DFT results

ScCoNi2B2 (space group Cccm, no. 66) | MS-B86bl (remark: doubtful: the cell and its end members may not have kept one structure) | energy of mixing from ScCo3B2 and ScNi3B2 in the P6/mmm structure -19.41 meV/atom